Calculated properties

monoclinic HfSeS2 [P2_1/m], carriers: electrons / HSE06 with spin-orbit coupling where it matters, at 300 K / density-of-states mass of the electrons in HSE06: 0.95 mₑ
orthorhombic PbICl [Pnma], carriers: electrons / HSE06 with spin-orbit coupling where it matters, at 300 K / density-of-states mass of the electrons in HSE06: 3.23 mₑ
Al3BC [P63/mmc] / HSE06 with spin-orbit coupling where it matters, at 300 K / density-of-states mass of the electrons in HSE06: 0.65 mₑ
Pb2I3Cl [Pmn21], carriers: electrons / HSE06 with spin-orbit coupling where it matters, at 300 K / density-of-states mass of the electrons in HSE06: 1.43 mₑ
triclinic Bi2O2(TeO3) [P1], carriers: electrons / HSE06 with spin-orbit coupling where it matters, at 300 K / density-of-states mass of the electrons in HSE06: 0.93 mₑ
orthorhombic GeSe, carriers: electrons / HSE06 with spin-orbit coupling where it matters, at 300 K / density-of-states mass of the electrons in HSE06: 0.15 mₑ
NaBiSe2 [C2/c], carriers: electrons / HSE06 with spin-orbit coupling where it matters, at 300 K / density-of-states mass of the electrons in HSE06: 0.48 mₑ
orthorhombic PdPtSe2 [Pmmm], carriers: both / HSE06 with spin-orbit coupling where it matters, at 300 K / density-of-states mass of the electrons in HSE06: 0.71 mₑ / density-of-states mass of the holes in HSE06: 0.54 mₑ